First-principles data

Formula  Space group  Case  Theory  Remark  Result
monoclinic HfO₂  P2₁/c, monoclinic  P dopant on a Hf site (PHf), spin magnetic moments of 0 and 1 μB in charge states +1 and 0, respectively, metastable in charge state +1  DD-r2SCAN  one charge is never the lowest (negative U); one vibration describes it poorly; from an extrapolated curve; such values missed their lab check  Huang–Rhys factor in charge state 0, starting from the geometry of charge state +1 110
elementary step SiIN(CH₃)₂* + * → N(CH₃)₂* + SiI* on Si-terminated NbSi₂(101̄2)  -  -  rev-vdW-DF2  not checked against measurements; a pose with a barely broken bond is lower  reaction energy relative to isolated adsorbed species, without coadsorbate interactions -0.36 eV
Σ65 (810)[001] symmetric tilt grain boundary in fcc Al  -  -  DFT-r2SCAN  -  minimum Al-Al distance 2.49 angstrom
the reaction CH3O* → HCHO* + H* on Si-terminated MnP-type RhSi(011) (axes b < a < c)  -  -  rev-vdW-DF2  this method missed its lab check  E_a from the adsorbed reactant 1.21 eV
diamond cubic Si  -  Pt–C complex (Pt_Si–Cᵢ), charge +1, spin 1/2, about Cs symmetry, nucleus: Si with 4 Si at 2.34 to 2.36 Å, 3.19 Å from the atom with the most spin, mean of 2 alike  DD-PBE0 on HSE06 geometries  the isotropic part lacks core polarization  ²⁹Si a_iso -34.0 MHz; ²⁹Si anisotropic HFCC A_aniso (A∥ = A_iso + 2A_aniso) -4.41 MHz
gaseous NbI5  -  name: niobium pentaiodide  ωB97M-V//ωB97X-D3(BJ)  -  cation relaxation energy (E_rearranged − E_neutral geometry) -0.81 eV; change in anion energy upon geometry optimization from the neutral structure -0.30 eV
zinc-blende GaP  F-43m  Mg on Ga's site, charge -1, no free-carrier scattering, 1e20 defects/cm³  r2SCAN + T-matrix and Boltzmann transport  this method missed its lab check on dopants that give free carriers; the defect's scattering is probably a little low  avg. phonon-defect relaxation rate 1/τ_def (f = 0.5 THz) 0.011 ns⁻¹; avg. phonon-defect relaxation rate 1/τ_def (f = 1 THz) 0.18 ns⁻¹; avg. phonon-defect relaxation rate 1/τ_def (f = 1.5 THz) 1.0 ns⁻¹; avg. phonon-defect relaxation rate 1/τ_def (f = 2 THz) 4.6 ns⁻¹; avg. phonon-defect relaxation rate 1/τ_def (f = 3 THz) 27 ns⁻¹
O-site vacancy in 2:1 In:Zn amorphous oxide (cation atomic ratio)  -  electron chemical potential at the CBM, ½O₂ as the reservoir  HISS  a learned potential made the glass; not checked against measurements; some of its traps are shallow in r2SCAN, and may ionise in a larger cell  standard deviation of the formation energy over sites, charge state 0 0.47 eV